With r2SCAN with HSE06 band edges, we obtain for Y on Nb's site in fergusonite YNbO4 in C2/c (remark: further charges may be stable) an E_ZPL (electron capture, initial charge -1) of 3.80 eV, a Franck–Condon relaxation energy on electron trapping by the -1 charge state of 1.15 eV, a mean energy of the phonons coupled to electron capture by a center of charge -1 of 50 meV, a lower bound on the Huang–Rhys factor S for electron capture in charge state -1 of 23.1, a classical barrier for nonradiative electron capture in the -1 charge state of 1.52 eV and a luminescence peak if a centre of charge -1 captures an electron radiatively of 2.65 eV.